Formula, Symmetry, System, Method, Remark, Result
amorphous In-Ga-Zn oxide (In:Ga:Zn = 2:1:3), -, "In atom (neighbours O at 2.05, 2.09, 2.16, 2.32 and 2.39 Å; nearest metal Zn at 2.77 Å; 2.05 Å from the defect) at an O vacancy (charge +1; the missing O was bonded to 3 In and 1 Zn; nearest metals Zn at 1.9 Å, In at 2.1 Å, In at 2.6 Å, In at 2.6 Å and In at 3.2 Å)", LAK on r²SCAN geometries, not checked against measurements; a learned potential made the glass; it may ionize in a larger cell; the isotropic part lacks core polarization; this form is never the stable one in HSE06, isotropic hyperfine interaction with the indium-115 nucleus 1220 MHz; ¹¹⁵In A-tensor principal value (smallest by absolute value) 1137 MHz; principal hyperfine parameter Aii of ¹¹⁵In (second largest in magnitude) 1143 MHz; ¹¹⁵In hyperfine coupling tensor principal component (largest in magnitude) 1381 MHz
AlHfPt, "P-62m, no. 189", r2SCAN structure, LAK + Boltzmann transport with a constant mean free path, the same calculation in r2SCAN missed its lab check; so anisotropic that a polycrystal's value can lie far from the mean, "normal Hall coefficient at 295 K (low field along a, negative for n-type conduction) 4.93 ×10⁻¹⁰ m³/C; low-field ordinary Hall coefficient RH at 295 K for B ∥ c 4.78 ×10⁻¹⁰ m³/C; orientationally averaged weak-field ordinary Hall coefficient at 295 K 4.88 ×10⁻¹⁰ m³/C"
NaCl-type BiLu, -, r2SCAN structure, PBEsol + Boltzmann transport with a constant mean free path, "not checked against measurements; without dispersion, so weakly bound layers or chains may lie too far apart", transverse orbital magnetoresistance Δρ/ρ at Bλ = 100 T nm (averaged over three axes) 1.4 %; transverse orbital magnetoresistance Δρ/ρ at Bλ = 1000 T nm (averaged over three axes) 72 %; three-axis-averaged longitudinal orbital magnetoresistance at Bλ = 100 T·nm 0.14 %; three-axis-averaged longitudinal orbital magnetoresistance at Bλ = 1000 T·nm 3.4 %
gaseous W(CO)(NH3)⁻, -, "quartet, anion of: ammine(carbonyl)tungsten", ωB97X-D3(BJ), -, interatomic distance d(W-C) 1.944 Å; interatomic distance d(W-N) 2.276 Å; C–W–N valence angle 179 °
diamond cubic Si, -, "C on a lattice site, in its lowest form at each charge", r2SCAN, -, "defect relaxation volume for q = 0 -25.1 Å^3; formation energy sensitivity to equibiaxial tensile strain in the (001) plane for the defect with charge 0, ∂E_form/∂ε 192 meV/%; dE_f/dε (uniaxial stress ∥ [110], tensile ε > 0, q = 0) 90 meV/%"
YF3(010), -, "reaction Y* + TMEDA(g) → Y(TMEDA)* (TMEDA = tetramethylethylenediamine) at a top Y atom (originally bonded to 8 F), 1.66 nm² cell", r²SCAN+rVV10, not checked against measurements, ΔE of ligand uptake -1.37 eV
pristine Mo(110), -, "MoO2Cl2 adsorbed on a full inhibitor layer of (dimethylamino)trimethylsilane (bound by SiMe3(NMe2) → SiC5H14N* + ½ H2; 2.0 per nm²), 1.54 nm² cell", transition-state theory on optB88-vdW//r²SCAN+rVV10, not checked against measurements; with estimated vibrations, Arrhenius activation energy of molecular desorption at 400 °C 1.61 eV; decadic logarithm of the molecular desorption rate constant in s⁻¹ at 250 °C 2.6; decadic logarithm of the molecular desorption rate constant in s⁻¹ at 400 °C 6.1; decadic logarithm of the molecular desorption rate constant in s⁻¹ at 550 °C 8.3
amorphous Al2O3 with 7.2 OH per 100 Å² of surface, -, "MoO2Cl2 adsorbed on a full inhibitor layer of benzenethiol (bound by PhSH + OH* → C6H5S* + H2O; 2.7 per nm²), 1.11 nm² cell", r²SCAN+rVV10, one patch of a glass that a learned potential made; the slab has a lower form, "d(Mo_mol···S_inh), shortest 2.51 Å; z-position of the precursor Mo relative to the top heavy atom of the undisturbed layer -2.4 Å; net molecular charge in the adsorbed state (Bader partitioning) -0.31 e"
vacant N site near the interface of Si3N4 on both polar faces of GaN, -, "1.4 Å into the GaN from interface 1, the Ga face, (0001), of GaN against Si3N4, total charge +1, reaction: the N vacancy + H2 → 2 H on its cations", HISS, one path at one site in one model; the start is hardly a minimum; not checked against measurements, barrier for the forward reaction 0.02 eV; EFS − EIS -2.18 eV
CH3C(CH)NH2(ads) → CH3C(CH)NH(ads) + H(ads) on NiAl(110) with mixed Al/Ni termination, -, -, r²SCAN+rVV10//rev-vdW-DF2, the same calculation in rev-vdW-DF2 missed its lab check, reaction barrier measured from the adsorbed reactant 0.64 eV
bond scission of adsorbed CCHCHCHCHC that gives CCHCHCHCC* and H* on iridium (111), -, -, RPBE//rev-vdW-DF2, not checked against measurements, energy of reaction with all species adsorbed separately 0.12 eV
H_i in a-In-Zn-O (In:Zn = 1:5), -, -, r2SCAN, "a learned potential made the glass; not checked against measurements; some of its traps are shallow in r2SCAN, and may ionise in a larger cell", site-to-site standard deviation of the energy difference between the OH configuration with two adjacent trapped electrons and the hydride configuration (q = -1) 0.37 eV
wurtzite AlN doped with Mg on 12.5% of cation sites and charge-compensated by vacancies on 4.17% of the N sites, -, "stress-free, one quasi-random Al42Mg6N46 cell", LDA, the same calculation in r2SCAN+rVV10 missed its lab check, high-frequency relative permittivity ε∞ perpendicular to c 4.81; high-frequency relative permittivity ε∞ along c 5.18
substitutional Cu on the Ru site at the Σ5(310)[001] symmetric tilt grain boundary of CsCl-type RuAl, -, 1.18 solute atoms per nm², LAK + Landauer transport, the same calculation in r2SCAN missed its lab check on pure metals' clean boundaries; the solute hardly binds there; the solute's site lies off the boundary plane; may not be converged, impurity-induced excess boundary resistance (resistance × area) -0.25 fΩ m²; areal resistance 2.32 fΩ m²; R̄ 75.1 %; area-normalized Landauer conductance 0.3234 ×10¹⁵ S/m²
free pair of neutral boron and xenon atoms, -, "lowest electronic state found, classical scattering by the repulsive part of the potential, by centre-of-mass energy", scalar-relativistic CCSD(T), "not checked against measurements; less sure, as one determinant describes the pair poorly", momentum-transfer cross section at 300 eV 1.65 Å²; momentum-transfer cross section at 1000 eV 0.738 Å²; momentum-transfer cross section at 3000 eV 0.307 Å²
"Cu2O(100) with 5.6 bridging OH per nm² (a model of copper's native oxide), carrying the product of RuCp2 → C10H9Ru* + H* (by C-H scission, and then H2O leaves to the gas, taking the surface's OH with it)", -, "H2 adsorbed, 1.43 nm² cell", optB88-vdW//r²SCAN+rVV10, not checked against measurements; the precursor's own reaction is doubtful, "adsorption energy of the intact molecule, negative when bound -0.11 eV"
"initially bare Pd(110), after adsorbing 7.0 Cl per nm²", -, "reaction 1/2 Cl2(g) → Cl(surface), 0.86 nm² cell", rev-vdW-DF2//r²SCAN+rVV10, r2SCAN+rVV10 missed its lab check; its electronic state is in doubt; r2SCAN+rVV10's magnetism here may be an artefact, mean reaction energy between zero coverage and this coverage -1.77 eV; mean reaction energy between 4.7 nm⁻² and this coverage -1.46 eV
BO adsorbed on Ru(10-15), -, -, rev-vdW-DF2, -, "q_Bader(ads) -0.48 e; ΔWF on adsorption, 1.35 nm² per adsorbate 0.11 eV; harmonic ν_max of the adsorbate 1152 1/cm"
pristine rutile SnO2(110), -, "etch step CH3Cl(g) → CH3 (on 1 O) + Cl (on 1 Sn) (CH3Cl breaking its C-Cl bond), 1.29 nm² cell", RPBE//r²SCAN+rVV10, not checked against measurements; sensitive to the slab's thickness, Ea (from the adsorbed state) 1.35 eV; ΔETS vs. isolated reactants 1.20 eV; back-reaction barrier 2.22 eV
gas-phase dissociative electron attachment e⁻ + Rh(hfac)(cod) → Rh(hfac)⁻ + cod, -, "cod: 1,5-cyclooctadiene, hfac: hexafluoroacetylacetonato", PBE0-D3(BJ)//ωB97X-D3(BJ), not checked against measurements, thermochemical threshold at 0 K 2.11 eV
gaseous Co(acac)(C4H6), -, "C4H6: butadiene, acac: acetylacetonato", PBE0-D3(BJ), a ground state's spin is unsure, "shortest Co–O bond distance between the central atom and a ligand 1.887 Å; d_max(Co-O), center to ligand 1.982 Å; shortest Co–C bond distance between the central atom and a ligand 2.070 Å; d_max(Co-C), center to ligand 2.147 Å; q(Co) of the central atom, IAO 1.12 e; Q_Bader of the central Co 1.05 e"
gas-phase reaction Ru(allyl)2 → Ru(allyl) + allyl, -, -, r²SCAN-D4//PBE0-D3(BJ), not checked against measurements; a ground state's spin is unsure, bond dissociation enthalpy (BDE) at 298 K 309.3 kJ mol⁻¹
monoclinic P21/c Hf0.5Zr0.5O2 with 3.12% cation-site Ca doping and 1.56% of O sites vacant for charge compensation, -, "clamped to the polar phase's (001) plane at +1% biaxial strain, in its own lowest orientation, one quasi-random Zr16Hf15CaO63 cell", HSE06 on r²SCAN+rVV10 geometries, not checked against measurements, "highest occupied energy level vs. that of the ferroelectric Pca2_1 film, aligned on the anions -0.05 eV; CBM relative to the polar Pca21 film's CBM, anion-aligned 0.23 eV"
"bare cubic TaN(100), distorted", -, "reaction MoO2Cl2 → MoO2Cl* + Cl*, 1.54 nm² cell", RPBE//r²SCAN+rVV10, not checked against measurements; a structure isn't fully relaxed; its electronic state is in doubt; the ideal slab's distortion is peculiar to this cell; the product is barely a minimum, "ΔE, separated reactants → adsorbed products -3.13 eV"
perovskite CaTiO3:Hf (7 Hf_Ti per 8 f.u.), -, "one quasi-random cell, stress-free", HSE06 on r²SCAN+rVV10 geometries, not checked against measurements, formation energy relative to 0.125 perovskite CaTiO3 + 0.875 perovskite CaHfO3 37.3 meV per formula unit
vapor-phase conversion of SiH2Cl2 and BH3 into SiH3Cl and BH2Cl by exchange of ligands, -, -, transition-state theory with Eckart tunneling on ωB97M-V//ωB97X-D3(BJ), not checked against measurements, log₁₀ of the second-order rate constant (cm³ molecule⁻¹ s⁻¹) in the infinite-pressure limit at 100 °C -20.0; log₁₀ of the second-order rate constant (cm³ molecule⁻¹ s⁻¹) in the infinite-pressure limit at 200 °C -18.6; log₁₀ of the second-order rate constant (cm³ molecule⁻¹ s⁻¹) in the infinite-pressure limit at 300 °C -17.7; log₁₀ of the second-order rate constant (cm³ molecule⁻¹ s⁻¹) in the infinite-pressure limit at 400 °C -17.0
gaseous InH2(NiPr2)⁻, -, "doublet, anion of: (diisopropylamido)dihydridoindium", ωB97X-D3(BJ), -, zero-point vibrational energy 5.574 eV
aqueous reaction HF + H10O7Si5 (SMILES O[Si]1(O)O[SiH2]O[SiH2]O[SiH2]O[SiH2]O1) → SiF(OH)2(OSiH2OSiH2OSiH2OSiH2OH), -, "undissociated molecules at 1 mol/L in pure water, no explicit solvent", PBE0-D3(BJ)/SMD//B3LYP-D4, checked against only a few measurements; the continuum hydrates HF too weakly, reaction Gibbs energy ΔrG at 25 °C -8.6 kJ mol⁻¹
HfO2, Pca21, "Ta on Hf's site, net spin 0 μB at charge -3 and 1 μB at charge -4", HISS + one-dimensional multiphonon theory with HSE06 coupling, "the repulsion is overstated; such values missed their lab check badly, and real capture can be far faster", electron capture cross section by direct multiphonon emission at 300 K for the defect in charge state -3 6.8e-20 cm²
a-Ga-Zn-O (cation ratio Ga:Zn = 5:1), -, "Ga atom (bonded to 6 O; 3.84 Å from the defect) at an O vacancy (charge 0; the missing O was bonded to 3 Ga; nearest metals Ga at 1.6 Å, Ga at 1.6 Å, Ga at 2.3 Å, Ga at 3.3 Å and Ga at 3.7 Å)", LAK on r²SCAN geometries, such values missed their lab check; a learned potential made the glass, C_Q(⁷¹Ga) 10.5 MHz
a-Ga-Zn-O (cation ratio Ga:Zn = 1:2), -, "O atom (neighbours Ga at 1.81 Å (which has 4 O), Zn at 1.91 Å (4 O), Zn at 1.94 Å (4 O); 3.72 Å from the defect) at an O vacancy holding one H (charge +1; as H on metal; the missing O was bonded to 2 Ga and 1 Zn; nearest metals Ga at 1.7 Å, Zn at 2.9 Å, Ga at 3.0 Å, Zn at 3.4 Å and Zn at 3.4 Å)", r²SCAN ΔSCF, "not checked against measurements; a learned potential made the glass; without the cell's charged background, about 0.2 eV higher per unit of positive charge", oxygen 1s core-level binding energy minus its mean value in the film without defects 0.13 eV
"C2H6/TiSi2(021) adsorption system (C49 phase, Si outermost layer, axes ordered a < c < b)", -, -, optB88-vdW//rev-vdW-DF2, the same calculation in rev-vdW-DF2 missed its lab check on binding energies, Gibbs adsorption energy within the harmonic approximation at 200 °C and 10 Pa 0.67 eV; Gibbs adsorption energy within the harmonic approximation at 300 °C and 10 Pa 0.85 eV; Gibbs adsorption energy within the harmonic approximation at 400 °C and 10 Pa 1.03 eV